Simulation summary

According to RPBE on rescaled r2SCAN geometries, a freestanding 1.95-nm-thick (100)-oriented thin film of OsAl (Pm3̄m, no. 221) (conduction along [011] at 300 K, 13 layers of atoms, each face ending in aluminum) (remark: not checked against measurements) has a ballistic conductance per width of 26.7 G₀/nm, a ballistic conductance per cross-sectional area of 1.05 ×10¹⁵ S/m², a ratio to the bulk's ballistic conductance per area of 0.786 and a ratio to the bulk's conductivity (at the same constant relaxation time) of 0.730.